DFT results

HSE06 gives NbTiZrN3 (Imm2, #44) a calculated electronic band gap of 0.00 eV. r²SCAN+D3(BJ)-ATM predicts that Bi2LuNaO6 (R3, #146) has a heat of formation of -1.92 eV atom⁻¹. LDA gives CuBa (Cmcm, #63) (fixed BaZn cell) a DOS near EF (about ±0.2 eV) of 0.899 states/eV per atom and a Fermi-surface average of vF of 3.875 10⁵ m/s. PBEsol+SOC gives In4SbP3 (Pm-3m) (on the lattice of In4SbAs3) a DOS near EF (about ±0.2 eV) of 0.606 states/eV per atom. LDA gives Mg2CuPt3Zn6 (Imm2) (remark: doubtful: it includes the strain energy of another functional's geometry) an energy of mixing ΔE_mix (reference states: MgPt2Zn3 and MgCu2Zn3, both in space group P6/mmm) of -15.28 meV/atom. r2SCAN gives α-VBiPbO5 (under an applied pressure of 7.5 GPa) a wavenumber of the lowest-lying optical phonon at the Brillouin zone centre (negative if imaginary) of 50.77 1/cm, an average high-frequency dielectric constant of 5.514 and a direction-averaged n(0) of 2.348. PBEsol gives InHgBi2P2 (Pm) a bulk elastic modulus of 51 GPa. SOGGA predicts that Ag8CuCo (Cmmm, #65) (remark: not the ground state) has a magnetization M of 0.14 μB per atom. r2SCAN gives CuHfSi2 (P4/nmm, #129) ((001) biaxial strain, ε = -1.2%) an average volume per atom of 14.9 A^3/atom. SevenNet-l3i5+D3(BJ) (machine-learned potential) predicts that RbTaOI2Br2 (C2) has a shear modulus (VRH average) of 9.99 GPa, a Young's modulus (Voigt–Reuss–Hill average) of 25.33 GPa, a largest normal-mode wavenumber at the simulation cell's Brillouin-zone center of 488.6 1/cm, an energy of mixing ΔE_mix (reference states: RbTaOBr4 and RbTaOI4, both in space group C2) of 1.023 meV/atom, a ν (Hill average) of 0.267 and a longitudinal acoustic velocity (polycrystalline average) of 2.424 km/s. r2SCAN predicts that Ca2Si3 (C2/m, #12) has an average volume per atom of 23.2 A^3/atom. r²SCAN+SOC predicts that AgRu2 (I4/mcm) has a DOS near EF (about ±0.2 eV) of 1.075 states/eV per atom.